Calculated properties

L10 CoNi, (110) surface plane, 10.3 Å thick film | DFT-LDA | magnetic moment per atom: 1.2 μB/atom
MnRh, (110) surface slab, slab thickness of about 8 Å | DFT (PBE) | magnetic moment per atom: 2.0 μB/atom
PdCoNi (P3m1) | DFT (PBEsol) | magnetic moment per atom: 0.9 μB/atom
NbV, (100) surface slab, ~8 Å thick, outermost V replaced by Cr | DFT-LDA | magnetic moment per atom: 0.3 μB/atom
NiAs-type CrTe (P6₃/mmc), (11-20) surface plane, 6.1 Å thick film | DFT (PBEsol) | magnetic moment per atom: 1.9 μB/atom
1T-FeCl2 (P-3m1), sheet, 2 layers | LDA (VWN) | magnetic moment per atom: 1.3 μB/atom
VO₂, (100) surface slab, slab thickness of about 11 Å | DFT (PBEsol) | magnetic moment per atom: 0.3 μB/atom
NiP₂SnSe₆ (C2), 2D slab, number of layers: 1 | DFT (PBEsol) | magnetic moment per atom: 0.2 μB/atom
Heusler MnRh₂Ge, (110) surface plane, 8.5 Å thick film | DFT (PBE) | magnetic moment per atom: 1.1 μB/atom
CrNb₂CN₂ (Imm2) | DFT (PBEsol) | magnetic moment per atom: 0.3 μB/atom
CdMnZnTe₃ (Imm2), (010) surface plane, 4.4 Å thick film | DFT-LDA | magnetic moment per atom: 0.8 μB/atom
Mn2CoPd (P4/mmm), (110) surface, 8.3 Å film | vdW-DF2 | magnetic moment per atom: 2.3 μB/atom